With r2SCAN with HSE06 band edges, we obtain for WGe2 on Si(110) an electron barrier of 0.603 eV and a hole barrier of 0.516 eV.
With r2SCAN with hybrid band edges, we obtain for amorphous Al0.6Nb0.4O1.9 on GaN (remark: a learned potential made the glass; this method failed a lab check: barrier for electrons) an electron barrier of 1.51 eV.
As measured, Cu on CdS has a Schottky barrier for electrons of 0.5 eV (300 K). With r2SCAN+rVV10 with HSE06 band edges, we obtain for fcc Cu (110) deposited on cubic CdS (110) (remark: this method failed a lab check: a barrier's change between two metals on one substrate) an electron barrier of 0.286 eV and a hole barrier of 1.82 eV.
With r2SCAN+rVV10 with HSE06 band edges, we obtain for C11b TaNi$_2$ (110) deposited on cubic C (111) (remark: this method failed a lab check: a barrier's change between two metals on one substrate) an electron barrier of 4.54 eV and a hole barrier of 0.766 eV.
With r2SCAN+rVV10 with HSE06 band edges, we obtain for ML ZrSe$_3$ on a Pb (110) electrode (remark: the sheet didn't stay whole; this method failed a lab check: a barrier's change between two contacts, against spectra) an electron barrier of 0.387 eV and a hole barrier of 0.837 eV.
Calculations on Bi (0001) deposited on SrHfO$_3$ (001) with r2SCAN+rVV10 with HSE06 band edges yield an electron barrier of 2.45 eV.
With r2SCAN with hybrid band edges, we obtain for amorphous Zn$_{0.6}$Sn$_{0.4}$O$_{1.4}$ in contact with GaN (remark: a learned potential made the glass; this method failed a lab check: barrier for electrons) an electron barrier of -0.985 eV.
With r2SCAN with hybrid band edges, we obtain for amorphous Ta$_{0.7}$B$_{0.3}$O$_{2.2}$ in contact with GaN (remark: a learned potential made the glass; this method failed a lab check: barrier for electrons) an electron barrier of 1.39 eV.
Calculations on CuAu-type NbIr (100) deposited on InSe (0001) [P$\bar{6}$m2] with r2SCAN+rVV10 with HSE06 band edges (remark: this method failed a lab check: a barrier's change between two metals on one substrate) yield an electron barrier of 0.529 eV and a hole barrier of 0.572 eV.
Calculations on V on top of BP (001) with r2SCAN with HSE06 band edges (remark: this method failed a lab check: a barrier's change between two contacts on one III–V crystal; this method failed a lab check: a barrier's change between two nitrides or other such compounds on Si or Ge) yield an electron barrier of 0.831 eV and a hole barrier of 1.12 eV.
With r2SCAN+rVV10 with HSE06 band edges, we obtain for hexagonal CrSb (0001) deposited on rhombohedral InSe (0001) (remark: this method failed a lab check: a barrier's change between two metals on one substrate) an electron barrier of 0.820 eV and a hole barrier of 0.304 eV.
With r2SCAN+rVV10 with HSE06 band edges, we obtain for orthorhombic PtGe$_2$ (110) deposited on tetragonal LaCuOSe (100) (remark: this method failed a lab check: a barrier's change between two metals on one substrate) an electron barrier of 1.56 eV and a hole barrier of 1.07 eV.